Simulation summary

Formula; System; Functional; Remark; Segregation energy from a substitutional site in bulk Cu (negative if bound) [eV]
Mg at the Σ13 (320)[001] symmetric tilt grain boundary in fcc Cu; substituting for Cu 1.3 Å from the boundary plane, one solute atom per 0.69 nm²; r²SCAN; this method missed its lab check; -0.15